First-principles data

Crystal & System & Functional & Remark & Activation barrier (from the start of the path) [eV] & Transition-state energy (relative to the separated reactants) [eV] & Overall barrier (largest rise from any state to a later one, desorption included) [eV] \\
\hline
α-cristobalite SiO2(101) with 4.9 single silanols per nm² & etch step (*O)3Zr(OH) + HF(g) → (*O)3ZrF + H2O(g) (HF replacing OH; Zr in place of the reacting Si atom), 1.63 nm² cell & RPBE//r²SCAN+rVV10 & r2SCAN+rVV10 missed its lab check on barriers; a barrierless path may exist; a higher saddle may lie on the way; the saddle covers only a later part of the step & 0.21 & -0.92 & 0.44 \\